Q: What does DFT (PBEsol) give for the (11-20) facet of Co1 Cu1 (R-3m) (7.4 Å film)?
A: The magnetization M is 0.80 μB per atom.

Task: estimate the DFT (PBEsol) result for the neutral point defect H<sub>i</sub> in C1 Nb2 (P-3m1) (under -1% of biaxial strain in the (0001) plane, 27-atom cell, Nb-rich).
Answer: formation energy E<sub>f</sub> -0.82 eV

Q: What does DFT (LDA) give for the (11-20) facet of δ-WN (14.2 Å film)?
A: The work function φ is 4.77 eV.
Experimentally, WN (phase not stated) has a work function of 5 eV.

Task: estimate the DFT (PBE) result for H substituting for O (1-fold site) in CoSO4 (Cmcm) (1 in 24).
Answer: lattice constant a 5.539 Å, b-axis length 7.821 Å, unit-cell parameter c 6.872 Å, ⟨d<sub>NN</sub>⟩ at the dopant site 1.361 Å and per-atom volume change ΔV/V<sub>0</sub> 6.545 %

Task: estimate the HSE06@PBE result for normal spinel MgIn<sub>2</sub>O<sub>4</sub>.
Answer: calculated VBM–CBM gap 3.46 eV

Q: What does DFT (r2SCAN) give for the neutral point defect Vac<sub>C</sub> (site 3 of 3) in C5 Hf8 (R-3m) (26-atom cell, C-rich) (remark: doubtful: it includes the strain energy of another functional's geometry)?
A: The formation energy E<sub>f</sub> is 2.54 eV.

Task: estimate the DFT (PBE) result for the neutral point defect Vac<sub>Hf</sub> (site 1 of 3) in Hf3 N6 Nb1 Ti2 (Pm) (24-atom cell, from the pure elements).
Answer: formation energy E<sub>f</sub> 3.98 eV

Task: estimate the DFT (LDA) result for the (0 1 0) facet of O7 Sc2 Si1 Ti1 (Cm) (8.6 Å film).
Answer: ionization energy 6.68 eV